Within DFT-r2SCAN, a (201)-oriented tricopper silicide surface (space group Pmmn, No. 59) is found to have a surface energy of 1.25 J/m2.
a (211)-oriented scheelite lutetium vanadate surface was studied in DFT-r2SCAN, where its surface energy equals 1.06 J/m2.
a (40-1)-oriented BaGeMg<sub>3</sub>N<sub>4</sub> surface (space group Cm, No. 8) was studied in DFT-r2SCAN (remark: may be polar), where its surface energy equals 1.28 J/m2.
The (012) surface of Rb2GeH2 (space group P-1) was studied in DFT-r2SCAN, where its surface energy equals 0.14 J/m2.
a (110)-oriented AgIn surface (space group Pm-3m, No. 221) was studied in r²SCAN+rVV10 (remark: perhaps lowered by a distortion), where its surface energy equals 0.59 J/m2.
a (100)-oriented ordered In<sub>0.875</sub>Al<sub>0.125</sub>Sb surface (space group F-43m, No. 216) was studied in r²SCAN+rVV10, where its surface energy equals 0.69 J/m2.
Within r²SCAN+rVV10, a (10-1)-oriented Cs<sub>2</sub>Rb<sub>2</sub>S<sub>3</sub>Te<sub>3</sub> surface (space group P1, No. 1) is found to have a surface energy of 0.26 J/m2.
a (100)-oriented ordered PtHg<sub>0.2</sub>Zn<sub>0.8</sub> surface (space group P4/m, No. 83) was studied in DFT-r2SCAN, where its surface energy equals 1.45 J/m2.
a (211)-oriented GeO<sub>25</sub>Ta<sub>8</sub>Te surface (space group I-4, No. 82) was studied in DFT-r2SCAN (remark: may be polar), where its surface energy equals 1.21 J/m2.
Within DFT-r2SCAN, a (010)-oriented AuCsORb<sub>8</sub> surface (space group Cmcm, No. 63) is found to have a surface energy of 0.08 J/m2.
Within DFT-r2SCAN, a (102)-oriented chalcopyrite zinc silicon nitride surface is found to have a surface energy of 2.40 J/m2.
Within DFT-r2SCAN, a (100)-oriented monoclinic tungsten(IV) oxide surface (space group P2<sub>1</sub>/c, No. 14) is found to have a surface energy of 1.64 J/m2.
a (311)-oriented Pd<sub>3</sub>Se<sub>4</sub> surface (space group Fd-3m, No. 227) was studied in r²SCAN+rVV10, where its surface energy equals 0.81 J/m2.
Within DFT-r2SCAN, the (31-1) surface of Ca2Ti3O8 (space group C2/m) is found to have a surface energy of 0.74 J/m2.
Within DFT-r2SCAN, the (001) surface of Sn2Ge (space group P42/ncm) is found to have a surface energy of 0.62 J/m2.
a (104)-oriented Al<sub>3</sub>Re<sub>5</sub> surface (space group P4/mmm, No. 123) was studied in DFT-r2SCAN, where its surface energy equals 2.45 J/m2.
Within DFT-r2SCAN, a (1-10)-oriented AgAlAsP<sub>3</sub>Si<sub>2</sub> surface (space group P1, No. 1) (remark: may be polar) is found to have a surface energy of 0.86 J/m2.
Within DFT-r2SCAN, a (211)-oriented BaLa<sub>2</sub>O<sub>4</sub> surface (space group Fd-3m, No. 227) (remark: may be polar) is found to have a surface energy of 0.92 J/m2.
The (111) surface of HgVO3 (space group P-1) was studied in DFT-r2SCAN, where its surface energy equals 0.35 J/m2.
A (101) slab of löllingite (iron diarsenide) (spin polarisation off) was studied in DFT-r2SCAN, where its surface energy equals 1.39 J/m2.
a (0001)-oriented Se<sub>7</sub>W<sub>2</sub> surface (space group P3, No. 143) was studied in r²SCAN+rVV10 (remark: perhaps lowered by a distortion), where its surface energy equals 0.16 J/m2.
a (10-11)-oriented Hf<sub>2</sub>RhSb<sub>3</sub>Ti<sub>3</sub> surface (space group P6<sub>3</sub>/mcm, No. 193) was studied in DFT-PBEsol, where its surface energy equals 1.41 J/m2.
Within DFT-r2SCAN, a (111)-oriented HfIr<sub>4</sub>Sn<sub>4</sub>Ta<sub>3</sub> surface (space group P-43m, No. 215) is found to have a surface energy of 1.92 J/m2.
Within r²SCAN+U, the (110) surface of TlCuO (space group I-4m2) is found to have a surface energy of 0.23 J/m2.